| Crystal | Space group | Method | Result |
|---|---|---|---|
| Rb₂CsI₃Br₆ | C2/m | r2SCAN meta-GGA | mean bond length at the Cs site for 8-fold coordination 3.816 angstrom; mean bond length at the Rb site for 8-fold coordination 3.748 angstrom |
| Au₃K₂CsC₆ | C2/m | r2SCAN meta-GGA | mean bond length at the Cs site for 8-fold coordination 3.305 angstrom; mean bond length at the K site for 8-fold coordination 3.180 angstrom |